Computed values

* vacancy (CN = 4 site) neighboring La (HfO2 host, Δμ(O) = −4.1 eV): VASP (PBEsol, Makov-Payne) (remark: Fermi level 2 eV below the conduction edge) formation energy 2.68 eV